Calculated properties

| formula | symmetry | method | mean electron mass [m_e] |
|---|---|---|---|
| ScWN<sub>3</sub> | #6 | AM05 | 0.21 |
| InZnF3 | Pm-3m | mBJ | 0.50 |
| ordered Cs<sub>0.5</sub>Rb<sub>0.5</sub>O | #44 | PBEsol | 0.59 |
| Y<sub>2</sub>Au<sub>2</sub>S<sub>3</sub>O | #6 | OFR2 | 0.49 |